First-principles data

free-standing defect-free H-phase MoS2 monolayer with one Na adatom, at 6% biaxial tensile strain, relaxed adsorption geometry / r²SCAN+rVV10 (remark: this method missed its lab check) / distance from the sheet's mid-plane 3.47 angstrom
TiN(100) (clean surface), bis(ethylbenzene)molybdenum adsorbed on a full inhibitor layer of aniline (bound by aniline → C6H6N* + ½ H2; 4.5 per nm²), 1.78 nm² surface unit cell / transition-state theory on rev-vdW-DF2//r²SCAN+rVV10 (remark: not checked against measurements; a structure isn't fully relaxed; with estimated vibrations) / log10(k_des/s⁻¹) for molecular desorption at 150 °C 12.2
2H-tungsten diselenide, beryllium-for-tungsten substitution / HSE06 / shortest Be–Se bond length, q = 0 2.16 angstrom / displacement of Be from the lattice site in charge state 0 0.81 angstrom / shortest Be–Se bond length, q = -1 2.14 angstrom / displacement of Be from the lattice site in charge state -1 0.77 angstrom / shortest Be–Se bond length, q = -2 2.29 angstrom / displacement of Be from the lattice site in charge state -2 0.85 angstrom
B-doped wurtzite Al0.75Sc0.25N with B on 8.33% of cation sites, (0001) epitaxial film, biaxial strain of -3%, alloy modelled by one Al32Sc12B4N48 SQS, spatially uniform P reversal passing through hexagonal BN-like layers / r²SCAN+rVV10 / transition-state cell volume normalized per cation site 20.00 Å³ / c/a (TS) 1.536 / calculated bandgap (at the transition state) 2.63 eV